| Compound | Space group | Case | Functional | Result |
|---|---|---|---|---|
| trigonal SnHf4S7Se3 | P3m1 | uniaxially strained by +2.4% along [11-20] | rev-vdW-DF2 | energy difference ΔE with respect to the unstrained lattice 4.776 meV per atom; stress along the uniaxial loading direction (positive for tension) 2.786 GPa |
| rhombohedral Mg3BeS2Se2 | R3m | -1.5% (10-10) biaxial strain | PET-OMAD-S (machine-learned potential) | energy difference ΔE with respect to the unstrained lattice 2.603 meV per atom; average in-plane normal stress (+ tensile, − compressive) -1.275 GPa |